Simulation summary

We ran r2SCAN+rVV10 on O3 on Ir(111) bearing a (2×2) quarter layer of O at fcc sites (coverage 0.98 × 10¹⁴ cm⁻², molecular state) (remark: at best metastable, as a reacted form is lower in r2SCAN+rVV10) and found that its shortest adsorbate–surface O–Ir distance is 1.94 angstrom and its largest O-O bond length change upon adsorption is 0.172 angstrom.
We ran r2SCAN+rVV10 on CuInP2S6-type monolayer CuInP2S6 (ε_biaxial = -1%, optimized from a polar input structure, P along +z) (remark: this method missed its lab check) and found that its height of the mobile cation above the layer's middle is 1.364 Å.